Relaxed structures from a DFT study of HNMe2 adsorbed on Si(111), with one F on each top Si atom

They can include metastable forms and reference structures, such as a clean host or a free molecule. Learned potentials proposed many of the starting structures, and made any amorphous part.

A slab (C2F9H16NSi54), relaxed in r2SCAN+rVV10 with the first 27 atoms held:
82
Lattice="11.531 0 0 -5.7655 9.9862 0 0 0 31" pbc="T T F"
H 1.922 1.11 5
H 5.766 1.11 5
H 9.609 1.11 5
H 0 4.438 5
H 3.844 4.438 5
H 7.687 4.438 5
H -1.922 7.767 5
H 1.922 7.767 5
H 5.766 7.767 5
Si 1.922 1.11 6.495
Si 5.766 1.11 6.495
Si 9.609 1.11 6.495
Si 0 4.438 6.495
Si 3.844 4.438 6.495
Si 7.687 4.438 6.495
Si -1.922 7.767 6.495
Si 1.922 7.767 6.495
Si 5.766 7.767 6.495
Si 0 0 7.28
Si 3.844 0 7.28
Si 7.687 0 7.28
Si -1.922 3.329 7.28
Si 1.922 3.329 7.28
Si 5.766 3.329 7.28
Si -3.844 6.657 7.28
Si 0 6.657 7.28
Si 3.844 6.657 7.28
Si 7.685 0.001 9.612
Si -1.918 3.32 9.619
Si 1.923 3.328 9.624
Si 5.767 3.357 9.643
Si 0.01 6.658 9.619
Si 3.852 6.661 9.628
Si 7.675 6.665 9.642
Si -1.946 9.971 9.642
Si 5.767 9.978 9.628
Si 0.005 2.212 10.404
Si 3.851 2.215 10.39
Si 7.684 2.217 10.39
Si -1.918 5.546 10.37
Si 1.931 5.546 10.404
Si 0 8.88 10.39
Si 3.838 8.88 10.39
Si 5.764 5.575 10.494
Si -3.869 8.865 10.492
Si 3.865 2.206 12.734
Si 7.723 2.172 12.736
Si -1.9 5.536 12.706
Si 3.97 8.804 12.716
Si 0.058 8.869 12.736
Si 0.006 2.206 12.756
Si 1.937 5.55 12.757
Si 5.786 5.582 12.892
Si -3.865 8.842 12.89
Si 9.636 1.033 13.48
Si 1.943 1.122 13.514
Si 5.785 1.098 13.495
Si 0.013 4.431 13.498
Si 3.844 4.412 13.514
Si 7.735 4.385 13.471
Si -1.854 7.753 13.471
Si 2.002 7.783 13.479
Si 5.812 7.74 13.929
F 5.768 1.11 15.105
F 9.613 1.069 15.089
F 1.96 1.223 15.127
F 3.763 4.352 15.127
F 7.89 4.364 15.09
F -0.021 4.452 15.105
F -1.76 7.629 15.09
F 1.959 7.786 15.088
F 4.843 8.298 15.147
H -3.805 6.64 15.294
N 6.88 7.125 15.587
H 5.761 5.333 15.837
H -3.678 9 15.836
C 6.105 6.175 16.43
C -4.222 8.272 16.431
H 5.247 6.7 16.838
H 6.424 8.741 16.849
H 6.739 5.802 17.234
H -3.571 7.913 17.228

A slab (C2F9H16NSi54), relaxed in r2SCAN+rVV10 with the first 27 atoms held:
82
Lattice="11.531 0 0 -5.7655 9.9862 0 0 0 31" pbc="T T F"
H 1.922 1.11 5
H 5.766 1.11 5
H 9.609 1.11 5
H 0 4.438 5
H 3.844 4.438 5
H 7.687 4.438 5
H -1.922 7.767 5
H 1.922 7.767 5
H 5.766 7.767 5
Si 1.922 1.11 6.495
Si 5.766 1.11 6.495
Si 9.609 1.11 6.495
Si 0 4.438 6.495
Si 3.844 4.438 6.495
Si 7.687 4.438 6.495
Si -1.922 7.767 6.495
Si 1.922 7.767 6.495
Si 5.766 7.767 6.495
Si 0 0 7.28
Si 3.844 0 7.28
Si 7.687 0 7.28
Si -1.922 3.329 7.28
Si 1.922 3.329 7.28
Si 5.766 3.329 7.28
Si -3.844 6.657 7.28
Si 0 6.657 7.28
Si 3.844 6.657 7.28
Si 0 0.008 9.617
Si -1.914 3.324 9.616
Si 1.926 3.331 9.629
Si 5.765 3.33 9.626
Si 0.002 6.679 9.64
Si 3.845 6.655 9.626
Si 7.686 6.656 9.623
Si -1.901 9.976 9.64
Si 1.895 9.97 9.639
Si 0.005 2.221 10.415
Si 3.847 2.214 10.413
Si 7.693 2.214 10.38
Si -1.917 5.542 10.383
Si 5.767 5.547 10.418
Si 1.92 5.552 10.413
Si -3.844 8.882 10.384
Si 3.844 8.882 10.381
Si -0.008 8.871 10.539
Si 7.696 2.216 12.719
Si -1.922 5.532 12.722
Si -3.857 8.883 12.724
Si 3.847 8.884 12.72
Si 0.006 2.222 12.775
Si 3.85 2.218 12.769
Si 5.77 5.549 12.777
Si 1.925 5.553 12.769
Si -0.032 8.857 12.978
Si 1.929 1.102 13.515
Si 5.789 1.148 13.548
Si 9.607 1.107 13.501
Si -0.002 4.447 13.514
Si 3.845 4.437 13.526
Si 7.697 4.425 13.504
Si 1.969 7.766 13.549
Si 5.761 7.78 13.505
Si -2.01 7.714 13.553
F 1.937 1.077 15.121
F 9.57 1.085 15.106
F 5.896 1.383 15.136
F 3.833 4.43 15.131
F 7.726 4.403 15.108
F -0.02 4.467 15.121
F -2.391 7.489 15.094
F 2.222 7.741 15.137
F 5.757 7.814 15.108
N -0.276 8.725 16.398
H 0.6 9.233 16.451
H 4.349 0.501 16.602
H 0.684 6.858 16.609
H -1.04 6.873 16.998
H -2.265 8.986 16.99
C -0.111 7.437 17.074
C -1.313 9.511 17.069
H 0.125 7.554 18.142
H -1.098 9.658 18.137
